First-principles data

Formula & Space group & Method & Cell volume per atom [Å³/atom] \\
\hline
BaHfS$_3$ & Cmcm, No. 63 & PET-OMAD-S (machine-learned potential) & 25 \\